DFT results

According to r²SCAN+rVV10, a neutral H interstitial in Fr2CuF6 (Fm-3m) (36-atom cell, from the pure elements) (remark: doubtful: the cells may differ in a second way, such as a distortion that only some of them made, so their differences needn't come from the stated change) has a formation energy of 1.63 eV. According to r2SCAN, the (11-20) surface of HfZrN2 (P63/mmc) (4.8 Å film) has a mean distance to the nearest neighbour of 2.128 Å, a distance between the film's outermost nuclei of 3.136 Å and a shortest distance between two atoms of 2.075 Å.